DFT results

HSE06 gives hexagonal LaPrCl₆ (P6̄, hexagonal) (+2.4% (0001) biaxial strain, out-of-plane dimension fixed) a computed energy gap of 4.40 eV. PBE gives monoclinic V₉Ga₈Al₄ (C2/m, monoclinic) an a-axis lattice constant of 10.37 angstrom, a lattice parameter b of 8.072 angstrom, a unit-cell parameter c of 8.063 angstrom and an angle β between the conventional lattice vectors a and c of 104.9 deg.